Computed values

At the r²SCAN level, Ni2GeSi (Pmn2_1) shows a bare plasma frequency ωpl of 5.27 eV, an RMS Fermi velocity of 7.13 ×10⁵ m/s, a bulk resistivity × electron mean free path of 13.1 ×10⁻¹⁶ Ω m², a minimum plasma frequency of 4.94 eV, a maximum plasma frequency of 5.43 eV and a product of bulk resistivity and mean free path (ρ0λ) along the optimal axis of 11.4 ×10⁻¹⁶ Ω m².
At the r2SCAN+U+rVV10 level, MoHgCs2Cl6 (R-3m) shows a number of 3p electrons per chlorine atom in filled states of 5.6 and an occupied Cl 3p band center relative to the valence band maximum of -3.85 eV.
According to r²SCAN, Cr3InTe3 (P6_3/m) has an electron effective mass m* of 0.49 m_0.
According to r²SCAN, NbHfAs (Pnma) (remark: metallic, and in good metals electrons carry most of the heat) has a K/μ of 1.85, a compressional wave velocity of 5.26 km s⁻¹, a shear sound velocity of 2.94 km s⁻¹, a mean sound velocity vm of 3.28 km s⁻¹, a Debye temperature of 373 K and a minimum phonon thermal conductivity of 0.91 W/mK.
At the r²SCAN level, Ag3PtLa2 (Pmm2) shows an average net Bader charge per La atom of 1.55 e, an average net Bader charge per Pt atom of -1.31 e and an average net Bader charge per Ag atom of -0.60 e.
According to r²SCAN, Co3CrTi4 (P4/mmm) has a mean Bader atomic volume of titanium of 10.2 Å^3, a mean Bader atomic volume of chromium of 17.0 Å^3 and a mean Bader atomic volume of cobalt of 16.9 Å^3.
According to r2SCAN+rVV10, EuICl (Pnma) has a mean Bader atomic volume of europium of 20.6 Å^3, a mean Bader atomic volume of iodine of 41.1 Å^3 and a mean Bader atomic volume of chlorine of 26.8 Å^3.
At the r2SCAN+rVV10 shifted to the HSE06 gap level, C20H12CuN2O4 (C2/c) shows a long-wavelength limit of the optical refractive index n∞ of 1.84, an ε∞ of 3.39, an optical constant n at 589 nm of 1.90, a static electronic birefringence of 0.358, a birefringence value (Δn) at λ = 589 nm of 0.415 and a νd of 20.